DFT results

With HSE06+D3, of the electrons alone, at long wavelengths, we obtain for Ga2GeTe [I-42d] a birefringence δ of 0.022 and a refractive index of 3.504. Calculations on Na3Cu2FeO6 [C2/m] with Meep, on r²SCAN+U with the gap of HSE06 yield a wire-grid extinction ratio (ER) at λ = 248 nm of 14.0 dB and a wire-grid transmittance T at λ = 248 nm of 42 %. With HSE, we obtain for Na3SbO4 [P2/c] a computed energy band gap of 4.2 eV. Calculations on defect chalcopyrite CdAl2Se4 [I-4] with HSE yield an electron Fermi-surface complexity factor calculated with the HSE06 hybrid functional of 1, a smallest principal electron effective mass (HSE06) of 0.19 m_e, a HSE06 conduction-band effective mass in the heavy-mass direction of 0.32 m_e, a min[E_CB2(k) − E_CB1(k)] for k near the CBM (HSE06) of 0.77 eV, an assured electron complexity factor (HSE06) of 1 and an assured m*_DOS,e (HSE06) of 0.22 m_e. With r²SCAN, we obtain for LiNb10O18 (011) [P21/c] a surface formation energy of 1.0 J/m2. Calculations on Li4Ca3 [I4/mmm] with r²SCAN yield a phonon-limited resistivity along the most conductive direction at 300 K of 8.02 μΩ cm. Calculations on GeTe2 [P-3m1] with r²SCAN yield a spectral bandwidth of optical hyperbolicity of 0.00 eV, a chroma C* of 9, a CIELAB L* of 90, an a* (redness/greenness) of 7, a colour coordinate b* of 6 and a minimum plasma energy over polarizations of 7.84 eV. With r²SCAN+rVV10, we obtain for CrV2Te4 [Cm] a ratio of the second-largest to the largest principal plasma energy of 0.72, a solar-weighted absorptance of a planar surface of 63 %, a visible light transmission (VLT) at 10 nm film thickness of 42 %, a Q_LSP (−ε′/ε″) at 633 nm of 0.00, a spectral reflectance at 633 nm of 34 % and a reflectivity difference ΔR between polarisations at λ = 633 nm of 4 points.